First-principles data

We ran r2SCAN on r2SCAN+rVV10 geometries on a surface Zn atom (bonded to 3 O, and to O of the adsorbate; 0.1 Å above the adsorbate-free surface's top heavy atom) beside reacted MoO2Cl2 (split into ClMoO2 (on O and Zn) and Cl (on Zn)) on bare wurtzite ZnO(10-10) (coverage 0.75 per nm²) (remark: other products may be lower) and found that its initial-state Bader charge of Zn (no core hole) is 1.31 e and its Bader charge of Zn with the core hole (hole charge included) is 1.90 e.